DFT results

Formula  Symmetry  System  Method  Remark  Substitution energy E_sub [eV]
C5 Ge1 Si6  P1  Bi_{Ge} defect, substituted fraction x = 1/4  MACE-MPA-0 (machine-learned potential)  -  2.9
CaCu5  P6/mmm  Na substituting for Ca, 1 in 6  GGA-PBEsol  -  1.3
C1 N1 Nb1 Ta1  R3m  Cl_{C} defect, substituted fraction x = 1/7  PET-MAD-S 1.6 (machine-learned potential)  -  2.7
C1 Ge1 Si2  P3m1  B_{C} defect, substituted fraction x = 1/9  PET-MAD-S 1.6 (machine-learned potential)  -  -1.1
Zr3N2  R-3c  O substituting for N, 1 in 12  SCAN  doubtful: it includes the strain energy of another functional's geometry  -2.0
stishovite (SiO2)  -  Hf_{Si} defect, substituted fraction x = 1/8  PET-OMAD-S (machine-learned potential)  -  -0.1
Ti2ReB2 (titanium rhenium boride)  P4/mbm  Pb_{Re} defect, substituted fraction x = 1/6  r2SCAN+rVV10  doubtful: it includes the strain energy of another functional's geometry  3.2
GaAl3N4 (gallium aluminum nitride)  P-42m  Sn_{Ga} defect, -3% (001) epitaxial strain, dopant fraction 1/4  PET-OMat-S (machine-learned potential)  -  2.4
Ge2 Si1 Sn1  R3m  Ga_{Si} defect, substituted fraction x = 1/7  PET-MAD-S 1.6 (machine-learned potential)  -  -0.5
GaAl4N5  R3m  In substituting for Ga, 1 in 4  PET-OMat-S (machine-learned potential)  -  1.9
Hf3ZrO8 (hafnium zirconium oxide)  Pmm2  N_{O} defect (site 6 of 6), substituted fraction x = 1/16  GGA-PBE  -  5.6
GaAl3O6 (gallium aluminum oxide)  R-3  Ge_{Ga} defect, substituted fraction x = 1/4  MACE-MPA-0 (machine-learned potential)  -  1.6
WTi5C6 (tungsten titanium carbide)  P-1  Cl_{C} defect (next to 4 Ti and 2 W), substituted fraction x = 1/18  PET-MAD-S 1.6 (machine-learned potential)  -  1.0
Ga5Al3Se8 (gallium aluminum selenide)  P3m1  Ge_{Al} defect (site 3 of 3), substituted fraction x = 1/9  PBE+D3(BJ)  -  1.7
Hf1 O8 Si2 Zr1  I-4  Cl_{O} defect (site 1 of 2), substituted fraction x = 1/16  SevenNet-l3i5 (machine-learned potential)  -  4.4
InAlP2 (indium aluminum phosphide)  P-4m2  Sn_{Al} defect, substituted fraction x = 1/8  MACE-MPA-0 (machine-learned potential)  -  1.4
K3ClI2  P-3m1  Te substituting for I, 1 in 8  r²SCAN  -  2.7
2H-SiC  P63mc  P substituting for Si, under -0.75% of biaxial strain in the (0001) plane, 1 in 18  SevenNet-l3i5 (machine-learned potential)  -  0.8
TaNbSi4 (tantalum niobium silicide)  P2  Hf_{Nb} defect (site 1 of 2), substituted fraction x = 1/6  GGA-PBE  doubtful: it includes the strain energy of another functional's geometry  0.1
In2GaP3 (indium gallium phosphide)  P3m1  Mg_{In} defect (site 2 of 2), substituted fraction x = 1/8  BLYP+D3  doubtful: it includes the strain energy of another functional's geometry  -0.7
In3 P2 Sb1  P3m1  Bi_{Sb} defect, substituted fraction x = 1/4  PET-OMat-S (machine-learned potential)  -  0.4
cubic ReO3  -  Cl_{O} defect, substituted fraction x = 1/24  GGA-PBE  doubtful: it includes the strain energy of another functional's geometry  3.1
osbornite (TiN)  -  Cl_{N} defect, substituted fraction x = 1/16  SevenNet-l3i5 (machine-learned potential)  -  3.6
CdZn5O6 (cadmium zinc oxide)  P3m1  Cu_{Zn} defect (site 1 of 5), substituted fraction x = 1/15  r²SCAN  doubtful: it includes the strain energy of another functional's geometry  2.7
Zr2TaNbN4  Pmm2  Ti substituting for Nb, 1 in 4  PET-OMAD-S (machine-learned potential)  -  -0.9
TiHfO4  F-43m  Er substituting for Hf, 1 in 4  PET-OMat-S+D3(BJ) (machine-learned potential)  -  2.6
LiFeAs (lithium iron arsenide)  P4/nmm  Sn_{As} defect, substituted fraction x = 1/8  GGA-PBEsol  doubtful  1.4
alpha-CaAlF5  C2/c  Ge substituting for Al, 1 in 4  MACE-MPA-0 (machine-learned potential)  -  6.1
F1 K1 N2 W1  Pmmm  O_{F} defect, substituted fraction x = 1/6  LDA  -  -0.9
Mo2 S1 Se2 Te1  P3m1  Br_{Se} defect (site 1 of 2), substituted fraction x = 1/8  PBE+D3(BJ)  -  1.0
BaPtSi3 (barium platinum silicide)  I4mm  Ca_{Ba} defect, substituted fraction x = 1/5  revPBE  doubtful: it includes the strain energy of another functional's geometry  0.1
intermetallic HfAl3  C2/m  Mo_{Hf} defect, substituted fraction x = 1/8  PET-OMAD-S (machine-learned potential)  -  1.1